1. the reaction H2O* → OH* + H* on Rh(211) precovered with 1.7 (EtCp) per nm², 1.78 nm² cell: harmonic transition-state theory on optB88-vdW//rev-vdW-DF2 (remark: the same calculation in rev-vdW-DF2 missed its lab check on clean surfaces' barriers) log10 of the forward rate coefficient in s⁻¹ at 200 °C 6.3, log10 of the forward rate coefficient in s⁻¹ at 300 °C 7.4, log10 of the forward rate coefficient in s⁻¹ at 400 °C 8.1, log10 of the reverse rate constant in s⁻¹ at 300 °C, per site at unit coverages 3.5
2. reaction Ru(Me-amd)2(CO)2* → Ru(CH3NC(CH3)NCH2)(Me-amd)(CO)2* + H* on Ru(0001) precovered with 13.2 Al per nm², 1.59 nm² cell, Me-amd: N,N'-dimethylacetamidinate: harmonic transition-state theory on r2SCAN+rVV10//rev-vdW-DF2 (remark: the same calculation in rev-vdW-DF2 missed its lab check on clean surfaces' barriers; the barrier may be too high, as the path starts above the reactants' lowest state; the surface itself rearranges; the layer rearranges into a higher form than its reference, and a lower one may exist; the search may have missed a lower arrangement of the layer; may be too fast, as any rise to the separated fragments isn't counted) log10 of the forward rate coefficient in s⁻¹ at 200 °C -5.7, log10 of the forward rate coefficient in s⁻¹ at 300 °C -2.5, log10 of the forward rate coefficient in s⁻¹ at 400 °C -0.3, log10 of the reaction probability per incident gas molecule at 300 °C -4.6
3. reaction IrCp(CO)2* → IrCp(CO)* + CO* on Ir(100): harmonic transition-state theory on r2SCAN+rVV10//rev-vdW-DF2 (remark: the same calculation in rev-vdW-DF2 missed its lab check on barriers; an adsorbate's ring lies on the surface, and has nearly left its metal; it probably has a faster way to split; no saddle, as the path falls straight to the products) log10 of the forward rate coefficient in s⁻¹ at 200 °C 12.1, log10 of the forward rate coefficient in s⁻¹ at 300 °C 12.2, log10 of the forward rate coefficient in s⁻¹ at 400 °C 12.3, log10 of the reverse rate constant in s⁻¹ at 300 °C, per site at unit coverages 7.6
4. AlCpCl2(ads) → AlCpCl(ads) + Cl(ads) on Al/Ru-terminated RuAl (110): harmonic transition-state theory on r2SCAN+rVV10//rev-vdW-DF2 (remark: the same calculation in rev-vdW-DF2 missed its lab check on barriers; an adsorbate's ring lies on the surface, and has nearly left its metal; the slab's lower magnetic state isn't used) log10 of the forward rate coefficient in s⁻¹ at 200 °C 9.5, log10 of the forward rate coefficient in s⁻¹ at 300 °C 10.1, log10 of the forward rate coefficient in s⁻¹ at 400 °C 10.5, log10 of the reverse rate constant in s⁻¹ at 300 °C, per site at unit coverages 12.8
5. BHOC(CH3)(CHC(CH3)(O))(a) → BOC(CH3)(CHC(CH3)(O))(a) + H(a) on molybdenum(111): harmonic transition-state theory on RPBE//rev-vdW-DF2 log10 of the forward rate coefficient in s⁻¹ at 200 °C 11.9, log10 of the forward rate coefficient in s⁻¹ at 300 °C 12.2, log10 of the forward rate coefficient in s⁻¹ at 400 °C 12.3, log10 of the reverse rate constant in s⁻¹ at 300 °C, per site at unit coverages 10.4